Simulation summary

Q: What does ωB97M-V//ωB97X-D3(BJ) give for the gas-phase dissociative ionization e⁻ + dmap → (CH3)2NCH2CHO⁺ + CH3 + 2 e⁻ (parent molecule: 1-dimethylamino-2-propoxyl radical) (remark: not checked against measurements)?
A: The thermochemical threshold energy at 0 K is 8.30 eV.

Q: What does B2GP-PLYP-D3(BJ)//ωB97X-D3(BJ) give for the gas-phase dissociative ionization e⁻ + AlMe(dmae) → AlMe + dmae⁺ (rearranged) + 2 e⁻ (dmae: 2-dimethylaminoethoxo) (remark: not checked against measurements)?
A: The thermochemical threshold energy at 0 K is 8.92 eV.

Q: What does ωB97M-V//ωB97X-D3(BJ) give for the gas-phase ion-pair dissociation e⁻ + ICl3 → ICl2⁺ + Cl⁻ + e⁻ (remark: not checked against measurements)?
A: The thermochemical threshold energy at 0 K is 6.89 eV.

Task: estimate the PBEsol result for the band of the Al-O stretch of OH bonded to two Al (mixed with the motion of the slab's own bonds; one mode per cell) at the reacting site after the step O-H* + SiMe2(NMe2)2 → O-SiMe2(NMe2)* + HNMe2 on hydroxylated α-Al2O3(0001) slab bearing 15.3 bridging OH per square nanometer of surface (supercell cross-section 1.4 nm²) (remark: such values missed their lab check in r2SCAN+rVV10; the product may have lower forms; less sure, as it couples to atoms that were held).
Answer: harmonic wavenumber 640 cm-1

Q: What does r²SCAN with semicore states give for an O atom (bonded to 3 Ga at 1.84 to 1.95 Å) in low-density non-crystalline InGaZnO4 (mass density 5.53 g/cm³) (defect-free, melt-quenched sample 1) (remark: such values missed their lab check; a learned potential made the glass)?
A: The quadrupole coupling C_Q of ¹⁷O is 6.12 MHz.

Q: What does transition-state theory on optB88-vdW//r²SCAN+rVV10 give for MoCl5 adsorbed on a full inhibitor layer of (3-aminopropyl)triethoxysilane (bound by APTES + H* → SiC7H18NO2* + C2H6O; 1.4 per nm²) on amorphous SiO2 with 4.1×10¹⁴ OH/cm² (simulation cell cross-section 1.45 nm²) (remark: not checked against measurements; one patch of a glass that a learned potential made; the slab has a lower form; with estimated vibrations)?
A: The Arrhenius activation energy of molecular desorption (400 °C) is 0.73 eV, the log10 of the rate constant of molecular desorption in s⁻¹ (250 °C) is 9.5, the log10 of the rate constant of molecular desorption in s⁻¹ (400 °C) is 11.1 and the log10 of the rate constant of molecular desorption in s⁻¹ (550 °C) is 12.1.

Task: estimate the DD-PBE0 on HSE06 geometries result for the Ge_i defect in Si (charge +1, spin 1/2, about C3v symmetry, nucleus: Si with 4 Si at 2.36 Å, 6.75 Å from the atom with the most spin) (remark: this charge is never the stable one; probably depends on the cell's size).
Answer: net spin on the atom (in its Voronoi cell) 0.005 electrons

Task: estimate the r²SCAN+rVV10 result for the reaction [C4H9S]* + Ru(tmm)(CO)3 → [C4H9S]Ru(tmm)(CO)2* + CO (Ru(tmm)(CO)3 = tricarbonyl(trimethylenemethane)ruthenium) at a full inhibitor layer of butanethiol (bound by BuSH → C4H9S* + ½ H2; 5.9 per nm²), less one molecule per cell, on bare Mo(110) (1.54 nm² cell) (remark: not checked against measurements).
Answer: reaction energy (from the separated reactants to the adsorbed products) -0.06 eV

Q: What does ωB97X-D3(BJ) give for the gas-phase silylation AlH(CH3)2 + SiHCl3 → AlH(SiCl3)(CH3) + CH4?
A: The reaction entropy at 298 K and 1 bar is -16.3 J/(mol K) and the zero-point contribution to the reaction enthalpy is 4.5 kJ/mol.

Task: estimate the DD-PBE0 result for a substitutional nitrogen impurity (N_O) in an amorphous oxide of In and Zn in the atomic ratio 1:2 (site: O, original coordination: 4 In (2.11, 2.13, 2.26, 2.32 Å)) (remark: a learned potential made the glass; not checked against measurements, and a related check on crystals missed; one site in one model; includes a lasting rearrangement of the glass).
Answer: transition level below conduction band (+1/-1) 0.90 eV and transition level above valence band (+1/-1) 1.83 eV

Task: estimate the r²SCAN+rVV10 result for the 180° domain wall on (10-10) in wurtzite Al0.750Ga0.250N (the zigzag inversion boundary IDB*, one random arrangement of 216 sites).
Answer: lattice constant a (of a single domain) 3.121 Å and lattice constant c (of a single domain) 5.031 Å

Q: What does PBEsol give for polar orthorhombic (Pca21) HfO2 with Sc on 6.25% of the cation sites and compensating vacancies on 1.56% of the O sites ((111) film, -2% epitaxial strain, one Hf30Sc2O63 SQS supercell) (remark: not checked against measurements)?
A: The lattice constant a is 5.173 Å, the lattice constant b is 4.978 Å and the lattice constant c is 5.031 Å.

Q: What does r2SCAN give for GaAs [#216] (fully relaxed (001)[110] shear deformation)?
A: The true shear stress (at 1.4% shear strain) is 0.83 GPa, the true shear stress (at 3.5% shear strain) is 2.10 GPa, the true shear stress (at 7% shear strain) is 4.12 GPa, the true shear stress (at 10.5% shear strain) is 6.02 GPa, the true shear stress (at 14% shear strain) is 7.76 GPa and the true shear stress (at 17.5% shear strain) is 9.17 GPa.

Q: What does r2SCAN give for Sb_N at the (0001) I1 stacking fault in GaN [#186] (defect charge of 0) (remark: not checked against measurements)?
A: The segregation energy (on the site nearest the fault plane, negative if bound) is -0.067 eV, the segregation energy (on the lowest site near the fault, negative if bound) is -0.082 eV and the change in the fault energy per 1% of sites (estimated for a dilute random solution) is -1.6 mJ/m².

Q: What does PBEsol give for perovskite SrTiO3:Ca (4 Ca_Sr per 8 f.u.) ((001)-oriented film, +2% biaxial epitaxial strain, one SQS supercell, Pm symmetry, a_pc ≤ b_pc) (remark: not checked against measurements; the perovskite cell's tilts and polarity may come from its cation order; for one orientation of the dopants; the cell is polar, so this may be a frozen ferroelectric's response; omits the quantum motion that keeps real SrTiO3 non-polar; includes local shifts around the defects)?
A: The ionic polarization from formal charges is 36.9 μC/cm².

Q: What does r²SCAN-D4//ωB97X-D3(BJ) give for the reactant complex of the gas-phase addition MoOF4 + CH3OH → Mo(CH3O)(OH)F4 (singlet) (remark: not checked against measurements)?
A: The enthalpy at 298 K relative to the separated reactants is -34.5 kJ/mol.

Q: What does ωB97M-V/SMD//B3LYP-D4 with 12 explicit outer waters plus a DLPNO-CCSD(T) correction found without them give for the formation of [In(NH3)(H2O)5]³⁺ from [In(H2O)6]³⁺ and NH3 in water with loss of H2O (remark: the same calculation in ωB97M-V/SMD missed its lab check; the method's mean absolute error on like measurements is 2.3 log units)?
A: The log10 of the binding constant at 25 °C is 7.2.

Q: What does r²SCAN+rVV10 give for a free-standing (101) film of 8 cation layers cut from polar orthorhombic (Pca21) HfO2 (polar axis c, with 1 HCl taken up on each face per 36 Å² cell) (remark: not checked against measurements; it may have no barrier to the lower form; only metastable)?
A: The spacing between cation layers 7 and 8 (counted from the polarization's positive face) is 1.693 Å.

Q: What does r2SCAN give for Al substituting for Ni at the Σ3 (111)[1-10] symmetric tilt grain boundary in CsCl-type NiAl (solute coverage 1.76 atoms/nm²) (remark: not checked against measurements)?
A: The segregation energy from the same sort of site in bulk NiAl (negative if bound) (most stable site) is -0.70 eV.

Q: What does rev-vdW-DF2//PBE0-D3(BJ) give for the gas-phase reaction Mo(CH2CHCH2)4 → MoH(CH2CHCH2)3 + CH2CCH2 (remark: not checked against measurements)?
A: The reaction enthalpy at 298 K is 190.6 kJ/mol.

Q: What does RPBE//rev-vdW-DF2 give for the reaction H2* → 2 H* on Si-terminated tetragonal WSi2(112)?
A: The activation barrier from the adsorbed reactant is 0.73 eV and the energy of the transition state relative to the gas-phase reactant is 0.75 eV.

Task: estimate the RPBE ΔSCF on r²SCAN+rVV10 geometries result for an O atom (in O3Ru; bonded to Ru, and to 2 Al and Ru of the surface) of reacted RuO4 (split into O2Ru (on Al and Ru) and 2 × O (on Al and Ru)) on bare RuAl(110) (coverage 1.00 per nm²) (remark: not checked against measurements; other products may be lower).
Answer: core-level O 1s binding-energy shift (relative to O bonded to Ru in gaseous RuO4, after adding the adsorbate-free surface's work function) -4.64 eV

Task: estimate the r2SCAN result for Si3N4 [#176] (β-Si3N4 type, pure shear stress on the (01-10) plane in the [0001] direction).
Answer: strain energy (at 21% shear strain) 149.4 meV/atom, strain energy (at 23.1% shear strain) 178.6 meV/atom, strain energy (at 23.8% shear strain) 189.6 meV/atom, strain energy (at 24.5% shear strain) 199.1 meV/atom and strain energy (at 24.9% shear strain) 205.6 meV/atom

Q: What does harmonic transition-state theory on optB88-vdW//rev-vdW-DF2 give for scission of NH2* into NH* and H* on γ-TiAl(110) terminated by Al (remark: the same calculation in rev-vdW-DF2 missed its lab check on barriers)?
A: The log10 of the forward rate constant in s⁻¹ (200 °C) is 4.7, the log10 of the forward rate constant in s⁻¹ (300 °C) is 6.2, the log10 of the forward rate constant in s⁻¹ (400 °C) is 7.2 and the log10 of the backward rate constant in s⁻¹ (300 °C, per site at unit coverages) is -0.7.

Q: What does r²SCAN with HSE06 band edges give for the Na_i defect in Pb2ZrTiO6 [#160] (μ_i = μ_i(pure element) for every species) (remark: a lower state may be missing; not checked against measurements)?
A: The formation energy with Fermi level in mid gap is 0.35 eV and the most stable charge with Fermi level in mid gap is 1 e.

Q: What does TASK give for a Si2N2O/Si(001) stack (interface index 2) (remark: one small model of the interface; the same calculation in HSE06 missed its lab check)?
A: The valence band offset (VBM of Si less that of amorphous Si2N2O) is 1.65 eV and the conduction band offset (CBM of amorphous Si2N2O less that of Si) is 2.64 eV.

Q: What does r²SCAN+rVV10 give for the reaction GaCH3(g) + H* → GaH(CH3)* (insertion in a surface bond) at a surface P atom on H:In0.5Ga0.5P(001)-2×2 (1 H atom per dimer, A_cell = 1.28 nm²) (remark: one random arrangement of the alloy)?
A: The Ga-P distance at the transition state (a bond that the reaction forms) is 3.18 Å, the Ga-H distance at the transition state (a bond that the reaction forms) is 1.73 Å, the P-H distance at the transition state (a bond that the reaction breaks) is 1.75 Å and the lower bound on the transition state's imaginary frequency is 511 cm-1.

Q: What does transition-state theory on rev-vdW-DF2//r²SCAN+rVV10 give for MoCl5 adsorbed on a full inhibitor layer of bis(dimethylamino)dimethylsilane (bound by SiMe2(NMe2)2 → SiC4H12N* + C2H6N*; 1.1 per nm²), less one molecule per cell, on bare TiN(100) (1.78 nm² cell, gas at 10 Pa) (remark: not checked against measurements; with estimated vibrations)?
A: The log10 of the equilibrium fractional coverage by the intact molecule, ignoring reactions (400 °C) is 0.0.

Task: estimate the r²SCAN ΔSCF on r²SCAN+rVV10 geometries result for a surface O atom (bonded to Zn, and to Hf of the adsorbate; accepting an H bond from O; 0.5 Å above the adsorbate-free surface's top heavy atom) beside the adsorbed product of the step O-H* + Hf(NMe2)4 → O-Hf(NMe2)3* + HNMe2 on hydroxylated wurtzite ZnO(0001), with 5.6 bridging OH per nm² (coverage 0.92 per nm²) (remark: its lab check passed, but had no case like this; the slab has an unscreened polarization field; the slab's own field lowers the top's lines by roughly 0.2 eV against the substrate's; the product may have lower forms).
Answer: core-level O 1s binding energy (from the vacuum level of the adsorbate-free surface, calibrated to one measured line) 532.48 eV, core-level O 1s binding-energy shift (relative to the substrate's own line) -0.79 eV and initial-state part of the O 1s shift (relative to the substrate's own line) -0.96 eV

Task: estimate the optB88-vdW//rev-vdW-DF2 result for the Zn(C2H5)/Co(0001) adsorption system (remark: the same calculation in rev-vdW-DF2 missed its lab check).
Answer: formation energy (against Zn(s), CH4(g) and H2(g)) 0.72 eV

Task: estimate the ωB97M-V//ωB97X-D3(BJ) result for gaseous V(OiPr)3⁻ (anion of: triisopropoxovanadium).
Answer: ground-state spin multiplicity 4

Q: What does r²SCAN+rVV10 give for wurtzite AlN alloyed with Ca and Zr at 16.7% and 16.7% of the cation sites, respectively ((0001) film, -3% epitaxial strain, one Al32Ca8Zr8N48 SQS supercell) (remark: this method missed its lab check)?
A: The electromechanical coupling kt² is 3.8 %.